Randomly distributed Hf_Si substitutional defects in hafnium monosilicide (Pnma) (6.2 per 100 lattice sites, or 12% of the Si sites) was studied in GGA-PBEsol, where its density equals 10.7 g/cm3 and its ΔV/V_0 vs. the defect-free crystal with equal site count (uncertainty ≥ 0.5 percentage points) equals 4.6 %.